r2SCAN on r2SCAN+rVV10 geometries gives a surface Al atom (bonded to F and 4 O, and to F of the adsorbate; 1.9 Å below the adsorbate-free surface's top heavy atom) beside intact adsorbed hexafluorobutadiene on amorphous Al2O3 with 7.2 F per nm² (coverage 0.90 per nm²) (remark: one small patch, and a learned potential made the glass; the surface is metastable, as it has a lower form) a ground-state q<sub>Bader</sub>(Al) of 2.53 e and an atoms-in-molecules (AIM) charge on Al with the core vacancy present and its charge counted of 3.00 e.